DFT results

Crystal  Case  Method  Remark  Absolute IR intensity A per cell (E-field perpendicular to the surface) [km/mol]
hydroxylated α-cristobalite SiO$_{2}$(101) (single silanols, 4.9 OH/nm²)  band of the antisymmetric deformation of CH3 bonded to N (mixed with the umbrella of CH3 bonded to N; 12 modes per cell) at the reacting site after the step B-O-H* + Hf(NMe2)4 → B-O-Hf(NMe2)3* + HNMe2 (earlier: BCl3 binds at O-H and loses Cl as HCl, then H2O replaces the grafted group's Cl with OH, releasing HCl (twice)), 1.6 nm² supercell  rev-vdW-DF2  not checked against measurements; the product may have lower forms  23
Si(100)-(2×1), with one H on each dimer atom  band of the bend of SiH bonded to three Si (10 modes per cell) at the reacting site before the step Si-H* + Ir(acac)3 → Si-Ir(acac)2* + Hacac, 1.2 nm² cell  DFT-PBEsol  not checked against measurements  0.7
amorphous Si3N4 with 4.3 NH2 and 4.3 NH per nm²  band of the antisymmetric N-H stretch of weakly hydrogen-bonded NH2 bonded to Si (one mode per cell) at the reacting site after the step N-H* + SiMe3(NMe2) → N-SiMe3* + HNMe2, 1.2 nm² cell  r²SCAN+rVV10  not checked against measurements; one small patch, and a learned potential made the glass; the product may have lower forms  0.8
a-InGaZnO$_{4}$ terminated by OH at an areal density of 6.9 nm⁻²  band of the bend of OH bonded to two Zn (one mode per cell) at the reacting site after the step O-H* + WF6 → O-WF5* + HF, 1.2 nm² supercell  rev-vdW-DF2  not checked against measurements; one small patch, and a learned potential made the glass; the product may have lower forms  1.4